GST124 (GeSb2Te4) in No. 166, neutral Te vacancy (next to 3 Ge and 3 Te), 28-site supercell, all Δμ = 0 relative to the elemental phases by optB88-vdW => defect formation energy 0.75 eV
ScGa2PO7 in No. 8 by GGA-PBE (remark: doubtful: it includes the strain energy of another functional's geometry) => energy of formation -2.27 eV per atom